Crystal & Space group & Theory & Result \\
\hline
Al$_{3}$CoSc$_{3}$Ge$_{2}$ & P-62m & DFT-PBEsol & logarithmically averaged phonon energy ħω_log 25.2 meV; λ⟨ω²⟩ 163 meV² \\
LiCoNbSe4 & P3m1 & DFT-PBEsol & logarithmically averaged phonon energy ħω_log 10.6 meV; London penetration depth λ$_{L}$ in the clean limit 124 nm; ξ$_{clean}$ 30 nm; superconducting gap anisotropy on the Fermi surface 133 %; λ⟨ω²⟩ 210 meV² \\
Li2PdH3 & Immm & DFT-PBEsol & logarithmically averaged phonon energy ħω_log 42.7 meV; London penetration depth λ$_{L}$ in the clean limit 47 nm; ξ$_{clean}$ 64 nm; superconducting gap anisotropy on the Fermi surface 90 %; λ⟨ω²⟩ 3264 meV² \\
Sn$_{3}$InIrRu & R3m & DFT-PBEsol & logarithmically averaged phonon energy ħω_log 9.7 meV; London penetration depth λ$_{L}$ in the clean limit 46 nm; ξ$_{clean}$ 103 nm; superconducting gap anisotropy on the Fermi surface 44 %; λ⟨ω²⟩ 126 meV² \\
Pd$_{5}$La & P6/mmm & DFT-PBEsol & logarithmically averaged phonon energy ħω_log 8.4 meV; London penetration depth λ$_{L}$ in the clean limit 62 nm; ξ$_{clean}$ 287 nm; superconducting gap anisotropy on the Fermi surface 111 %; λ⟨ω²⟩ 72 meV² \\
Al$_{2}$Li & I4/mmm & DFT-PBEsol & logarithmically averaged phonon energy ħω_log 22.7 meV; London penetration depth λ$_{L}$ in the clean limit 31 nm; ξ$_{clean}$ 1124 nm; λ⟨ω²⟩ 320 meV² \\
SrGaGe & P3m1 & DFT-PBEsol & logarithmically averaged phonon energy ħω_log 6.3 meV; London penetration depth λ$_{L}$ in the clean limit 75 nm; ξ$_{clean}$ 38 nm; superconducting gap anisotropy on the Fermi surface 35 %; λ⟨ω²⟩ 112 meV² \\
PdLaSi$_{3}$ & I4mm & DFT-PBEsol & logarithmically averaged phonon energy ħω_log 19.5 meV; London penetration depth λ$_{L}$ in the clean limit 51 nm; ξ$_{clean}$ 2040 nm; λ⟨ω²⟩ 256 meV² \\
Ta$_{4}$SiP & P4/mcc & DFT-PBEsol & logarithmically averaged phonon energy ħω_log 15.3 meV; London penetration depth λ$_{L}$ in the clean limit 63 nm; ξ$_{clean}$ 91 nm; superconducting gap anisotropy on the Fermi surface 58 %; λ⟨ω²⟩ 257 meV² \\
Sn$_{2}$NiSr & Cmcm & DFT-PBEsol & logarithmically averaged phonon energy ħω_log 9.1 meV; London penetration depth λ$_{L}$ in the clean limit 53 nm; ξ$_{clean}$ 1636 nm; λ⟨ω²⟩ 67 meV² \\
Au$_{2}$Ac & P6/mmm & DFT-PBEsol & logarithmically averaged phonon energy ħω_log 6.0 meV; London penetration depth λ$_{L}$ in the clean limit 44 nm; ξ$_{clean}$ 3131 nm; λ⟨ω²⟩ 26 meV² \\
L21 InAu$_{2}$Sc & - & DFT-PBEsol & logarithmically averaged phonon energy ħω_log 5.8 meV; London penetration depth λ$_{L}$ in the clean limit 42 nm; ξ$_{clean}$ 532 nm; superconducting gap anisotropy on the Fermi surface 60 %; λ⟨ω²⟩ 68 meV² \\
Be$_{2}$ScP$_{2}$ & P-3m1 & DFT-PBEsol & logarithmically averaged phonon energy ħω_log 30.0 meV; λ⟨ω²⟩ 420 meV² \\
BiPdCa & F-43m & DFT-PBEsol & logarithmically averaged phonon energy ħω_log 9.8 meV; London penetration depth λ$_{L}$ in the clean limit 53 nm; ξ$_{clean}$ 1194 nm; λ⟨ω²⟩ 63 meV² \\
Tc$_{3}$ReSc$_{2}$ & P6$_{3}$/mmc & DFT-PBEsol & logarithmically averaged phonon energy ħω_log 16.2 meV; London penetration depth λ$_{L}$ in the clean limit 64 nm; ξ$_{clean}$ 16 nm; superconducting gap anisotropy on the Fermi surface 52 %; λ⟨ω²⟩ 386 meV² \\
SrRu2Si2 & I4/mmm & DFT-PBEsol & logarithmically averaged phonon energy ħω_log 21.2 meV; λ⟨ω²⟩ 177 meV² \\
Zr2CO & R-3m & DFT-PBEsol & logarithmically averaged phonon energy ħω_log 30.5 meV; London penetration depth λ$_{L}$ in the clean limit 39 nm; ξ$_{clean}$ 540 nm; superconducting gap anisotropy on the Fermi surface 52 %; λ⟨ω²⟩ 686 meV² \\
Ac$_{2}$PBr & R-3m & DFT-PBEsol & logarithmically averaged phonon energy ħω_log 8.9 meV; λ⟨ω²⟩ 40 meV² \\
ZrHfN & P3m1 & DFT-PBEsol & logarithmically averaged phonon energy ħω_log 18.2 meV; London penetration depth λ$_{L}$ in the clean limit 63 nm; ξ$_{clean}$ 47 nm; superconducting gap anisotropy on the Fermi surface 52 %; λ⟨ω²⟩ 554 meV² \\
MoTa$_{2}$Zr & Fm-3m & DFT-PBEsol & logarithmically averaged phonon energy ħω_log 12.7 meV; London penetration depth λ$_{L}$ in the clean limit 37 nm; ξ$_{clean}$ 24 nm; superconducting gap anisotropy on the Fermi surface 17 %; λ⟨ω²⟩ 277 meV² \\
Tl$_{3}$Sb & R-3c & DFT-PBEsol & logarithmically averaged phonon energy ħω_log 4.5 meV; London penetration depth λ$_{L}$ in the clean limit 55 nm; ξ$_{clean}$ 182 nm; superconducting gap anisotropy on the Fermi surface 44 %; λ⟨ω²⟩ 34 meV²; thermodynamic critical field μ₀H_c(T = 0 K) 23 mT \\
BiCdHf & P4/nmm & DFT-PBEsol & logarithmically averaged phonon energy ħω_log 9.6 meV; λ⟨ω²⟩ 27 meV² \\
LiY2MgRh8 & P-4m2 & DFT-r2SCAN & logarithmically averaged phonon energy ħω_log 13.0 meV; intrinsic London penetration depth calculated with r²SCAN 61 nm; clean-limit coherence length (r2SCAN) 32 nm; Fermi-surface variation of the superconducting energy gap Δ calculated with r2SCAN 25 %; electron–phonon coupling constant times mean square phonon energy in r2SCAN 209 meV² \\
Nb$_{2}$ScAs & Cmcm & DFT-PBEsol & logarithmically averaged phonon energy ħω_log 20.5 meV; λ⟨ω²⟩ 171 meV²; thermodynamic critical field μ₀H_c(T = 0 K) 0 mT \\